1. Fm-3m Au(111) on Pnma SrCaGe(100): r²SCAN+rVV10 minimum distance across the interface d_min 2.38 angstrom, interface dipole Δ 2.93 eV
2. ordered CdTe0.25S0.75 (R3m): r²SCAN E_form -0.71 eV per atom
3. cubic Nb3Sn(110) on a cubic Ti3InN(110) substrate: r²SCAN+rVV10 work of separation per unit area 4.84 J m⁻², minimum distance across the interface d_min 2.64 angstrom, V_CPD 0.268 eV
4. P-4m2 AlInAs2(100) [zincblende (110)] on Fd-3m Gd2Ti2O7(110): r²SCAN+rVV10 with HSE06 band edges (remark: 4f levels left out) valence band offset Ev(film) − Ev(substrate) 2.35 eV, conduction band offset Ec(film) − Ec(substrate) -0.747 eV